1. α-cristobalite SiO2(101) with 4.9 single silanols per nm², band of the Si-O stretch of OH bonded to Si (mixed with the motion of the slab's own bonds; the lower in wavenumber of 2 such; one mode per cell) at the reacting site after the step O-H* + SiPh(OMe)3 → O-SiPh(OMe)2* + MeOH, 1.6 nm² cell: DFT-PBEsol (remark: the product may have lower forms) mean length of the stretching bonds 1.628 Å